DFT results

Formula, Space group, Case, Theory, Remark, Result
Mn2NiPt9, P-3m1, +2.4% isotropic strain within the (0001) plane, AM05, -, net magnetic moment 0.79 μB/atom
InGa2BSb3P, Cm, -, r2SCAN, -, shortest distance from In to its first shell of neighbours 2.537 Å; longest distance from In to its first shell of neighbours 2.740 Å
CsRb2InCl6, R3, -, optB88-vdW, doubtful, hole mass (harmonic mean over directions) 7.111 m_e
Li4CuNI2, Immm, -, PET-MAD-S 1.6 (machine-learned potential), -, shear modulus (Hill average) 16.28 GPa; Young's modulus (Hill average) 41.77 GPa; Poisson's ratio (Hill average) 0.283; longitudinal speed of sound in a polycrystal 3.793 km/s; transverse speed of sound in a polycrystal 2.088 km/s; elastic Debye temperature 255.4 K